Relaxed structures from a DFT study of the aqueous cleavage of the Si-N bond of Si(NH2)2(OH)-NH2 (a cluster model of silicon nitride) by water (helped by NH3); 3 further explicit waters

They can include metastable forms and fragments. Learned potentials proposed many of the starting structures.

The reactants' complex (18 H, 4 N, 5 O and 1 Si atoms, singlet), relaxed in B3LYP-D4 in a continuum of water:
28
pbc="F F F"
N 1.636 1.576 -1.411
Si 1.052 0.613 -0.1
N 2.062 0.235 1.257
O 0.679 -0.816 -0.811
N -0.288 1.479 0.568
O -2.69 -0.003 0.203
N -0.156 -2.776 0.761
O 0.457 -0.95 3.301
O -1.666 -0.65 -2.329
O -0.67 1.894 -3.147
H 1.94 2.525 -1.19
H 2.324 1.146 -2.031
H 2.461 1.024 1.768
H 2.801 -0.452 1.096
H 0.374 -1.598 -0.21
H -0.597 2.323 0.086
H -1.128 1.047 -2.954
H -1.859 0.518 0.371
H -3.409 0.643 0.279
H 0.386 -3.643 0.73
H -0.098 -2.415 1.72
H -1.132 -3.028 0.589
H 1.01 -0.53 2.592
H -0.343 -0.406 3.339
H -0.78 -0.795 -1.928
H -2.21 -0.439 -1.538
H 0.141 1.84 -2.585
H -0.298 1.639 1.575

The products' complex (18 H, 4 N, 5 O and 1 Si atoms, singlet), relaxed in B3LYP-D4 in a continuum of water:
28
pbc="F F F"
N -0.022 1.68 1.89
Si -0.498 0.78 0.485
N -1.626 1.496 -0.619
O -1.186 -0.571 1.085
N -2.383 -2.235 -0.636
O -1.832 -0.123 -2.987
N 3.222 0.196 0.732
O 1.487 0.067 3.665
O 0.803 -1.089 -2.599
O 0.855 0.556 -0.412
H -0.777 1.938 2.528
H 0.541 2.513 1.714
H -1.34 2.379 -1.046
H -2.579 1.604 -0.271
H -1.653 -1.215 0.442
H -1.883 -3.118 -0.768
H -3.352 -2.474 -0.414
H -1.814 0.446 -2.176
H -0.934 -0.516 -2.996
H 3.97 0.114 0.04
H 3.475 0.969 1.352
H 3.249 -0.654 1.301
H 0.977 0.618 3.012
H 1.599 -0.787 3.222
H 1.447 -0.753 -3.24
H 0.877 -0.484 -1.819
H 1.764 0.416 0.054
H -2.387 -1.752 -1.54

An intermediate (18 H, 4 N, 5 O and 1 Si atoms, singlet), relaxed in B3LYP-D4 in a continuum of water:
28
pbc="F F F"
N -0.612 -1.15 -1.381
Si -0.916 -0.665 0.288
N -2.515 -0.704 0.952
O 0.327 -0.161 1.173
N -0.656 -2.578 0.851
O 2.14 -0.932 -2.011
N 0.826 2.417 -1.088
O 0.109 2.045 2.547
O -1.273 1.151 -0.325
O 2.705 0.378 0.384
H -1.01 -0.553 -2.105
H -0.817 -2.117 -1.629
H -3.172 0.054 0.792
H -2.999 -1.573 1.154
H 0.824 3.403 -0.818
H -1.323 -3.256 0.467
H 3.321 -0.017 1.016
H 1.171 -1.025 -1.803
H 2.489 -0.487 -1.207
H 0.968 2.383 -2.1
H -0.709 -2.653 1.87
H 1.642 1.979 -0.65
H -0.364 2.672 1.982
H 0.162 1.195 1.995
H -0.399 1.696 -0.662
H -1.965 1.266 -0.995
H 1.765 0.132 0.715
H 0.28 -2.9 0.589

An intermediate (18 H, 4 N, 5 O and 1 Si atoms, singlet), relaxed in B3LYP-D4 in a continuum of water:
28
pbc="F F F"
N -0.645 -1.165 -1.451
Si -0.991 -0.542 0.173
N -2.588 -0.777 0.828
O 0.266 -0.145 1.117
N -0.65 -2.611 0.772
O 2.12 -1.284 -1.927
N 0.965 2.454 -0.926
O 0.073 2.079 2.458
O -1.324 1.11 -0.4
O 2.545 0.447 0.225
H -0.989 -0.582 -2.214
H -0.909 -2.128 -1.652
H -3.143 0.047 1.046
H -2.807 -1.533 1.471
H 0.977 3.367 -0.461
H -1.3 -3.315 0.411
H 3.164 0.532 0.964
H 1.134 -1.248 -1.769
H 2.472 -0.727 -1.201
H 1.129 2.589 -1.928
H -0.673 -2.678 1.792
H 1.711 1.842 -0.522
H -0.561 2.634 1.982
H 0.113 1.217 1.917
H 0.026 1.975 -0.767
H -2.029 1.18 -1.058
H 1.624 0.157 0.631
H 0.289 -2.895 0.486
